First-principles data

MnF3 in R-3m | r2SCAN+U | magnetic moment per atom 0.00 μ_B/atom
RbBaGdH6 in P-3, #147 | r²SCAN (remark: the magnetic order is undecided) | magnetic moment per atom 0.78 μ_B/atom